First-principles data

Calculations on zinc-blende Si0.5Ge0.5 with PW91 yield a modulus of rigidity (Hill average) of 55.04 GPa, a VRH-averaged elastic modulus E of 131.7 GPa, an elastic stiffness coefficient c11 of 127.6 GPa, an elastic stiffness coefficient c12 of 44.60 GPa and an elastic stiffness coefficient c44 of 66.50 GPa.
With PBE, we obtain for Ga2AlAs3 in I-4m2 a modulus of rigidity (Hill average) of 40.42 GPa, a VRH-averaged elastic modulus E of 99.89 GPa, a VRH Poisson's ratio of 0.236, a Vickers hardness (empirical model) of 6.104 GPa and a longitudinal wave velocity of the polycrystalline aggregate of 5.056 km/s.
With PET-OMat-S (machine-learned potential), we obtain for Ba2FeMoSe6 in I4/m a modulus of rigidity (Hill average) of 15.85 GPa, a VRH-averaged elastic modulus E of 42.08 GPa, an elastic stiffness coefficient c11 of 107.6 GPa, an elastic stiffness coefficient c12 of 17.63 GPa, an elastic stiffness coefficient c13 of 32.29 GPa and an elastic stiffness coefficient c33 of 35.44 GPa.
With MACE-MPA-0 (machine-learned potential), we obtain for ordered AlAs0.5Sb0.5 in Cm (Cm atomic arrangement with 50% mixed pairs) a modulus of rigidity (Hill average) of 27.75 GPa, a VRH-averaged elastic modulus E of 72.22 GPa, a max. Γ phonon freq. (computed cell) of 331.5 cm⁻¹, an E_rel (reference: Cm ordering, 44% unlike pairs) of -0.267 meV atom⁻¹, a VRH Poisson's ratio of 0.301 and a Vickers hardness (empirical model) of 4.191 GPa.
With PET-OMAD-S (machine-learned potential), we obtain for Zr3TiSi4 in Pm a modulus of rigidity (Hill average) of 91.91 GPa, a VRH-averaged elastic modulus E of 225.8 GPa, a VRH Poisson's ratio of 0.228, a longitudinal wave velocity of the polycrystalline aggregate of 6.945 km/s, a speed of sound (shear waves, polycrystal) of 4.121 km/s and a Θ_D (elastic) of 532.2 K.
Calculations on Ga3Al3P5As in P3m1 with MACE-MPA-0 (machine-learned potential) yield a modulus of rigidity (Hill average) of 42.17 GPa, a VRH-averaged elastic modulus E of 108.7 GPa, an elastic stiffness coefficient c11 of 142.8 GPa, an elastic stiffness coefficient c12 of 62.55 GPa, an elastic stiffness coefficient c13 of 45.63 GPa and an elastic stiffness coefficient c33 of 180.6 GPa.
With MACE-MPA-0 (machine-learned potential), we obtain for SnZrO3 in Pm-3m a modulus of rigidity (Hill average) of 58.07 GPa, a VRH-averaged elastic modulus E of 155.3 GPa, an elastic stiffness coefficient c11 of 285.1 GPa, an elastic stiffness coefficient c12 of 95.65 GPa, an elastic stiffness coefficient c44 of 41.37 GPa and a VRH Poisson's ratio of 0.337.
With MACE-MPA-0 (machine-learned potential), we obtain for BaSrZr2O6 in Pmm2 a modulus of rigidity (Hill average) of 73.70 GPa, a VRH-averaged elastic modulus E of 188.6 GPa, a VRH Poisson's ratio of 0.280, a longitudinal wave velocity of the polycrystalline aggregate of 6.604 km/s, a speed of sound (shear waves, polycrystal) of 3.654 km/s and a Θ_D (elastic) of 489.9 K.
Calculations on SnO in Pmn21 with r2SCAN+rVV10 yield a modulus of rigidity (Hill average) of 15.47 GPa, a VRH-averaged elastic modulus E of 37.54 GPa, an energy relative to the P4/nmm phase of 91.54 meV atom⁻¹ and a VRH Poisson's ratio of 0.213.
Calculations on HgPbSTe in R3m with MACE-MPA-0 (machine-learned potential) (remark: doubtful: it relaxed to a cell whose proportions differ from the given one's by over 8%) yield a modulus of rigidity (Hill average) of 3.94 GPa, a VRH-averaged elastic modulus E of 10.93 GPa, an elastic stiffness coefficient c11 of 50.20 GPa, an elastic stiffness coefficient c12 of 44.27 GPa, an elastic stiffness coefficient c13 of 14.86 GPa and an elastic stiffness coefficient c33 of 6.57 GPa.
Calculations on wurtzite MgO with PBE yield a modulus of rigidity (Hill average) of 47.96 GPa, a VRH-averaged elastic modulus E of 126.3 GPa and an energy relative to the rock-salt phase of 72.00 meV atom⁻¹. In experiments on MgO (phase not stated), the Young's modulus is 310 GPa (single crystal, 298 K, whisker, along whisker axis). In experiments on MgO (rock salt, Fm-3m), the shear modulus is 130 GPa (293 K).
Calculations on pyrite-type NiAs2 in Pa-3 with SevenNet-0 (machine-learned potential) yield a modulus of rigidity (Hill average) of 23.37 GPa, a VRH-averaged elastic modulus E of 65.60 GPa, an elastic stiffness coefficient c11 of 144.4 GPa, an elastic stiffness coefficient c12 of 97.65 GPa, an elastic stiffness coefficient c44 of 23.36 GPa and a VRH Poisson's ratio of 0.403.
With MACE-MPA-0+D3(BJ) (machine-learned potential), we obtain for TaNbSe5 in P1 a modulus of rigidity (Hill average) of 18.33 GPa, a VRH-averaged elastic modulus E of 47.75 GPa, a VRH Poisson's ratio of 0.303, a longitudinal wave velocity of the polycrystalline aggregate of 3.206 km/s, a speed of sound (shear waves, polycrystal) of 1.705 km/s and a Θ_D (elastic) of 193.6 K.
Calculations on PbSi4Ge5 in Imm2 with SevenNet-0 (machine-learned potential) yield a modulus of rigidity (Hill average) of 13.48 GPa and a VRH-averaged elastic modulus E of 37.50 GPa.
With MACE-MPA-0 (machine-learned potential), we obtain for Ce2CuS4 in I4/mmm a modulus of rigidity (Hill average) of 21.54 GPa, a VRH-averaged elastic modulus E of 58.70 GPa, an elastic stiffness coefficient c11 of 149.1 GPa, an elastic stiffness coefficient c12 of 28.67 GPa, an elastic stiffness coefficient c13 of 39.83 GPa and an elastic stiffness coefficient c33 of 126.0 GPa.
Calculations on Cs3NbO8 in I-42m with MACE-MPA-0 (machine-learned potential) yield a modulus of rigidity (Hill average) of 12.35 GPa, a VRH-averaged elastic modulus E of 32.74 GPa, an elastic stiffness coefficient c11 of 58.53 GPa, an elastic stiffness coefficient c12 of 20.75 GPa, an elastic stiffness coefficient c13 of 17.94 GPa and an elastic stiffness coefficient c33 of 52.18 GPa.